Calculated properties

BEEF-vdW gives Ga2 S5 Zn2 (P-3m1) (remark: without LO-TO splitting) a maximum zone-center phonon frequency (no LO-TO splitting) of 419 cm⁻¹.